DFT results

Within r2SCAN+rVV10 with HSE06 band edges, interstitial aluminum in h-BN (P63/mmc) (remark: a lower state may be missing; an unsure finite-size correction; the host's gap may be too narrow) is found to have an ε(3+/+) − E_v of 1.63 eV and an E_c − ε(3+/+) of 3.88 eV.
A (112)-oriented surface of Al3Sc (L12 structure, unreconstructed, vicinal to (111), lowest-energy edge termination in PBEsol at midway chemical potentials, whose least coordinated atom is Sc with 7 neighbours, with 0.33 more Sc atoms per period than the crystal and its terraces would have) was studied in RPBE on rescaled PBEsol geometries (remark: not checked against measurements), where its surface energy γ (chemical potentials midway between the pure elements' limits) equals 1.24 J/m².
Within HSE06 on r2SCAN geometries, a Zn atom (bonded to 4 O; 3.16 Å from the defect) at an O vacancy holding one H (charge -1; as H on metal; the missing O was bonded to 2 In and 1 Ga; nearest metals In at 1.9 Å, Ga at 1.9 Å, In at 2.1 Å, Zn at 3.9 Å and Zn at 3.9 Å) in low-density a-InGaZnO4 (ρ = 5.53 g/cm³) (remark: such values missed their lab check; a learned potential made the glass; metals trap two of the electrons, and in HSE06 such forms are almost never as stable as charge +1) is found to have a ⁶⁷Zn NQCC (C_Q) of -8.6 MHz.
SiCl2SiCl3* decomposition to SiCl3* + SiCl2* on an Si-terminated IrSi(011) slab with axes labelled so that b < a < c was studied in optB88-vdW//rev-vdW-DF2 (remark: the same calculation in rev-vdW-DF2 missed its lab check; the barrier may be too low, as DFT didn't follow the whole path), where its energy barrier for the surface reaction from the adsorbed initial state equals 0.32 eV.
Within B3LYP-D4/C-PCM with no outer waters, [Cu(C4H4O6)(H2O)3] in water (octahedral, doublet, ligand bound by 1 alcohol OH and 2 carboxyl O, protonated at alcohol O and coordinated alcohol O; ligand, in any protonation state: L-tartrate) is found to have a d(O–H) of the most positively charged hydrogen of 0.972 angstrom, a zero-point energy correction of 433.5 kJ mol⁻¹ and a CN(Cu) of 6.
An ordered monolayer of the sulfonic acid C8H18O3S (R-SO3H → RSO3* + ½ H2, R = octyl) on clean cobalt (0001) surface (4.76 molecules/nm², 1 per cell) was studied in BEEF-vdW on rev-vdW-DF2 geometries (remark: not checked against measurements; uncertain by about 0.2 μB), where its adsorption-induced change in the spin magnetic moment of the ferromagnetic slab equals 0.1 μB per molecule.
gaseous InO⁺ (triplet, in loosely held pieces, cation of: indium monoxide) was studied in ωB97M-V//ωB97X-D3(BJ) (remark: the singlet is spin-contaminated, so the true gap is probably about twice this), where its ΔE_elec(singlet − triplet) equals 0.60 eV.
gaseous In(OH)3 (name: trihydroxoindium) was studied in ωB97M-V//ωB97X-D3(BJ), where its In(5s) character of the attached electron's orbital at the anion's equilibrium geometry equals 39 %, its O(2p) character of the attached electron's orbital at the anion's equilibrium geometry equals 24 %, its In(5p) character of the attached electron's orbital at the anion's equilibrium geometry equals 23 %, its portion of the geometry-optimised anion's extra-electron orbital falling outside the shells occupied in the free atoms equals 9 % and its excess-electron orbital RMS radius (optimised anion) equals 2.0 angstrom.